Calculated properties

[rev-vdW-DF2] a 4-atom Mn cluster on bare Si(100), with buckled dimers (p(2×2)), lowest form found, unreacted with the surface (remark: the same calculation in r2SCAN+rVV10 missed its lab check; an atom lies within the surface; may include a change of the surface itself; the intact adatom is only metastable; its magnetic state differs between methods; the flat form isn't level): E_detach (one atom to an isolated adatom) = 0.67 eV
[ωB97M-V/SMD//B3LYP-D4 with no outer waters] equilibrium between [Ru(H2O)6]²⁺ + C10H12N2O8⁴⁻ and [Ru(C10H12N2O8)(H2O)]²⁻ + 5 H2O in water, ligand, in any protonation state: ethylenediaminetetraacetate (remark: this method missed its lab check; the method's mean absolute error on like measurements is 9.3 log units): decadic logarithm of the complexation constant at 25 °C = 53.6, standard-state reaction Gibbs free energy (25 °C) = -305.8 kJ/mol
[LAK on r2SCAN geometries] amorphous indium-gallium oxide (1:5 In:Ga), Ga atom (bonded to 4 O; 3.90 Å from the defect) at interstitial H (charge -1; as a hydroxyl; nearest metals Ga at 2.6 Å, Ga at 2.6 Å, Ga at 2.8 Å, Ga at 2.8 Å and In at 3.0 Å) (remark: such values missed their lab check; a learned potential made the glass; the structure isn't a minimum in HSE06; metals trap two of the electrons, and in HSE06 such forms are almost never as stable as charge +1; includes a lasting rearrangement of the glass; the sign means little, as η is near 1): gallium-71 quadrupolar coupling C_Q = 18.7 MHz
[RPBE//r2SCAN+rVV10] germanium (100) surface in the 2×1 reconstruction with one hydrogen atom at each end of every dimer, etch step (*Ge)2(*GeH)Ge• + COF2(g) → (*Ge)2(*GeH)GeF + COF(g) (the dangling bond taking F from COF2), 1.28 nm² supercell (remark: not checked against measurements): reactant adsorption energy (negative if bound) = 0.17 eV, reaction energy from separated reactants to separated products = 0.46 eV, reaction energy ΔE_r (free reactants to adsorbed products, desorption excluded) = 0.59 eV, E_des of the gaseous product = -0.13 eV
[DFT-r2SCAN] amorphous HfO2 (6.7 OH per nm²) after substitution of Cl for OH at 0.8 per nm², recoil ejection of HfCl from the surface, center-of-mass impulse on HfCl along the outward normal, with its Hf atom 2.19 Å below the highest atom and 6 Hf-O bonds to the substrate, cell area 1.19 nm², T = 0 K (remark: a learned potential made the glass): mean length of its Hf-O bonds to the surface before the kick = 2.15 Å, intragroup Hf-Cl bond length before the kick = 2.50 Å, pre-recoil total Bader charge of the fragment = 1.89 e, pre-recoil Bader charge Q_B of the Hf that receives the kick = 2.61 e, pre-recoil average Bader net charge of the oxygen atoms bonded to it = -1.31 e
[HSE06-D3(BJ)//r2SCAN+rVV10] NH2/NH-terminated β-Si3N4(0001) (6.0 and 6.0 nm⁻², respectively), etch step (*N)2(*NH)Si(NH2) + HCl(g) → (*N)2(*NH)SiCl + NH3(g) (HCl replacing NH2), surface unit cell of 1.50 nm² (remark: not checked against measurements; a proton is already shared or passed in the adsorbed state): adsorption energy before reaction (negative if bound) = -1.08 eV
[DFT-r2SCAN] amorphous indium-gallium oxide (1:2 In:Ga), O atom (bonded to 2 In and 2 Ga; to 2 In and 1 Ga without the defect; 2.48 Å from the defect) at an O vacancy holding one H (charge -1; as H on metal; the missing O was bonded to 1 In and 3 Ga; nearest metals Ga at 1.7 Å, Ga at 1.9 Å, Ga at 2.2 Å, In at 2.5 Å and Ga at 3.4 Å) (remark: not checked against measurements; a learned potential made the glass; it may ionize in a larger cell; metals trap two of the electrons, and in HSE06 such forms are almost never as stable as charge +1; without the cell's charged background, about 0.2 eV higher per unit of positive charge; with the core hole its sign may differ): initial-state contribution to the O 1s binding energy shift from the average over O atoms in the defect-free film = -0.06 eV, defect-induced initial-state shift in the O 1s binding energy of the same atom = 0.35 eV
[transition-state theory on r2SCAN+rVV10] a single Co adatom on one layer of pseudomorphic Ir on Cu(111) (remark: not checked against measurements; probably depends on the cell's size; the added element's arrangement is assumed; the prefactor is assumed, and may be tenfold off): k_hop per path along the easiest direction (T = 25 °C) = 1.8e+08 s⁻¹, k_hop per path along the easiest direction (T = 100 °C) = 1.9e+09 s⁻¹, k_hop per path along the easiest direction (T = 250 °C) = 2.9e+10 s⁻¹, k_hop per path along the easiest direction (T = 400 °C) = 1.4e+11 s⁻¹
[ωB97M-V/SMD//B3LYP-D4] Sn(OH)3–OSn(OH)3 + H2O (aqueous Sn–O cleavage assisted by NH3, SnO2 cluster model), hydrolysis reaction, 3 additional explicit waters, etchant concentration 1 mol/L (remark: this method missed its lab check; includes the metal's uptake of water; the metal may hold too few waters; forms with a further bridge, which can be much lower, were left out): free energy of the pre-reaction complex with respect to the isolated reactants at 25 °C = -126.1 kJ/mol, ΔG(separated reactants → TS) at 25 °C for Sn–O rupture = -78.9 kJ/mol, ΔG of the product complex vs. separated reactants (25 °C) = -82.7 kJ/mol
[DFT-r2SCAN] amorphous indium gallium zinc oxide with an atomic ratio of In:Ga:Zn = 2:3:1, Ga atom (bonded to 5 O; 2.50 Å from the defect) at an O vacancy with one H 6.0 Å away (charge -1; as H on metal; the missing O was bonded to 1 In and 2 Ga; the metals nearest to the vacant site are In at 2.0 Å, Zn at 2.3 Å, Ga at 2.5 Å, Ga at 3.0 Å and In at 3.1 Å) (remark: such values missed their lab check; a learned potential made the glass; it may ionize in a larger cell; metals trap two of the electrons, and in HSE06 such forms are almost never as stable as charge +1): gallium-71 quadrupolar coupling C_Q = 14.4 MHz, EFG asymmetry parameter η = 0.39
[rev-vdW-DF2] reaction Ru(dmpd)2* → Ru(dmpd)* + dmpd* on Ru(0001) precovered with 5.0 H per nm², 1.59 nm² cell, dmpd: 2,4-dimethylpentadienyl (remark: this method missed its lab check on clean surfaces' barriers; the barrier may be far too high, as the path may not begin at the reactant's lowest pose; the search may have missed a lower arrangement of the layer; any barrier to entering the layer is left out; DFT didn't follow the whole path; the saddle is mainly another motion than the bond's breaking): transition-state energy referenced to the vapour-phase reactant = -0.48 eV
[DFT-HSE06] rutile SnO2 (space group P42/mnm), Zn on Sn's site next to Zn on Sn's site, charge -3, spin 1/2, about Cs symmetry, nucleus: Sn with 6 O at 2.01 to 2.10 Å, 3.69 Å from the atom with the most spin (remark: the isotropic part lacks core polarization): smallest-magnitude ¹¹⁹Sn A-tensor principal component = 9.04 MHz, principal ¹¹⁹Sn hyperfine coupling constant of intermediate magnitude = 10.2 MHz, principal ¹¹⁹Sn hyperfine coupling constant of largest magnitude = 10.6 MHz
[DFT-r2SCAN] carbon (space group #227), (111) cleavage through a layer of interstitial H, hydrogen sheet of 36.48 atoms per nm², i.e. 2 per primitive 1×1 cell, uncharged cell, split between atomic planes separated by 1.54 Å, surface then relaxed with the hydrogen on it: Bader charge on H (lower of 2 distinct values) = -0.04 e, Bader charge on H (higher of 2 distinct values) = -0.03 e, shortest H-C interatomic distance = 1.104 Å, height h_H above the highest host surface atom = 1.10 Å
[rev-vdW-DF2] (101)-oriented alpha-cristobalite SiO2 with 4.9 Q3 Si-OH surface sites per nm², band of the rock of CH3 bonded to C (mixed with the C-C stretch of CH3 bonded to C; the 3rd highest in wavenumber of 3 such; one mode per cell) at the reacting site after the step O-H* + SiMe3(NEt2) → O-SiMe2(NEt2)* + CH4, 1.6 nm² supercell (remark: such values missed their lab check in r2SCAN+rVV10; the product may have lower forms): harmonic wavenumber = 1060 cm^-1
[optB88-vdW//rev-vdW-DF2] surface reaction HCOOH_ads → COOH_ads + H_ads on single-crystal Rh(100) (remark: not checked against measurements): ΔE of reaction with adsorbates at infinite separation = -0.67 eV
[r2SCAN+rVV10] amorphous SiOCN with 11 at.% H (Si40O40N18C10H14 model), reaction Si-O + HCl → Si-Cl + H-O of one molecule with one Si-O bond, attack on the Si of one SiO4 unit, at a 1.63 Å bond selected for a low-lying TS and product, leaving O shared by 2 Si at an angle of 144° (remark: not checked against measurements; the glass is a bond-switching model): energy of the molecular precursor state relative to the gas-phase molecule plus the empty glass = -0.54 eV
[r2SCAN ΔSCF on r2SCAN+rVV10 geometries] hydroxylated α-Al2O3(0001), with 15.3 bridging OH per nm², In atom (bonded to 3 I, and to 3 O of the surface) of intact adsorbed InI3, coverage 0.73 per nm² (remark: not checked against measurements): XPS chemical shift of In 3d5/2 vs. In bonded to 3 I in InI3(g) = -3.23 eV, initial-state contribution to the In 3d5/2 core-level shift relative to In bonded to 3 I in gas-phase InI3 = -2.50 eV, final-state contribution to the In 3d5/2 core-level shift relative to In bonded to 3 I in gas-phase InI3 = -0.73 eV
[scalar-relativistic MP2] an isolated pair of neutral Re and Os atoms, lowest electronic state found, relative to the separate atoms (remark: not checked against measurements; lacks spin-orbit coupling, which matters here; less sure, as one determinant describes the pair poorly; far from CCSD(T), as second order isn't enough): interaction energy ΔE_int at 1.8 Å = -2.689 eV
[harmonic transition-state theory on rev-vdW-DF2] the reaction Cu(Cp)* + H* → Cu* + CpH* on Al/Cu-terminated θ-CuAl2(101) (remark: this method missed its lab check on barriers; the saddle is only one stage's, and another may be higher; DFT didn't follow the whole path): log10 of the forward rate coefficient in s⁻¹ per surface site at 200 °C, for unit coverages of the reactants = 3.6, log10 of the forward rate coefficient in s⁻¹ per surface site at 300 °C, for unit coverages of the reactants = 5.3, log10 of the forward rate coefficient in s⁻¹ per surface site at 400 °C, for unit coverages of the reactants = 6.5, log10 of the reverse rate coefficient in s⁻¹ per surface site at 300 °C, for unit coverages of the reacting species = 11.3
[r2SCAN+rVV10] polar orthorhombic (Pca21) Hf0.5Zr0.5O2 with La on 6.25% of the cation sites and Ta on 6.25% of the cation sites, (001)-oriented film at 0% epitaxial strain, biaxial, one Hf14Zr14La2Ta2O64 special quasirandom structure, uniform switching through the t-phase: average displacement of the anions with respect to the cations = 0.552 Å, mean effective charge of an anion over its switching displacement = -1.96 e
[DFT-HSE06] BiSbTe3 (space group #10), niobium dopant on an antimony site, alloy with an ordered atomic arrangement (remark: an unsure finite-size correction; a charge may not be stable; this method missed its lab check on levels): ZPL (e⁻ capture at q = +1) = 0.37 eV, relaxation energy E_rel (electron capture, initial charge +1) = 0.11 eV, photoluminescence peak energy for radiative recombination of a conduction-band electron with the defect in charge state +1 = 0.27 eV, emission FWHM at 300 K for electron capture in charge state +1 = 0.18 eV
[TASK] substitutional C on the Si site near the SiO2/4H-SiC(1-100) interface, 3-C, 1-O bonded site in 4H-SiC, 0.3 Å from interface 2 (remark: one site in one model; includes a wider rearrangement of the stack; the same calculation in HSE06 missed its lab check): E_t − E_v (+2/0), 4H-SiC = 0.31 eV
[DFT-r2SCAN] aluminum migration along a Σ5 [001](310) symmetric tilt grain boundary of bcc-Mo (remark: this method missed its lab check): energy of substitutional Al relative to the lowest-energy Al configuration there = 0.00 eV, energy of interstitial or interstitialcy Al above the most favourable Al configuration there = 1.68 eV
[DFT-r2SCAN] amorphous indium gallium zinc oxide with an atomic ratio of In:Ga:Zn = 10:1:1, O atom (bonded to 4 In; 3.98 Å from the defect) at interstitial H (charge -1; as H on metal; nearest metals Zn at 1.8 Å, In at 1.9 Å, In at 2.9 Å, In at 3.3 Å and In at 3.4 Å) (remark: not checked against measurements; a learned potential made the glass; the structure isn't a minimum in HSE06; usually not the lowest form at this charge; without the cell's charged background, about 0.2 eV higher per unit of positive charge; with the core hole its sign may differ): initial-state contribution to the O 1s binding energy shift from the average over O atoms in the defect-free film = -0.43 eV, defect-induced initial-state shift in the O 1s binding energy of the same atom = -0.21 eV